Simulation summary

crystal & case & functional & remark & molecular adsorption energy (negative if bound) [eV] \\
\hline
amorphous SiO$_2$ surface with an OH density of 4.1 nm⁻² & bis(N,N'-diisopropylacetamidinato)cobalt adsorbed, in-plane cell area 1.45 nm² & ωB97M-V//r2SCAN+rVV10 & not checked against measurements; one patch of a glass that a learned potential made; the slab has a lower form & -1.58 \\